Computed values

(001)-oriented polar orthorhombic ZrO2 (space group Pca2_1) between short-circuited titanium-terminated TiN(111) electrodes (8 cation planes thick, rock-salt TiN strained to fit the film, abrupt single-domain model, polarization counted from cubic fluorite, with 1/2 O removed and 1/2 F added for each outermost cation at its top interface) was studied in LDA on r2SCAN+rVV10 geometries (remark: not checked against measurements), where its Eup − E_down per unit area equals -0.16 J m⁻².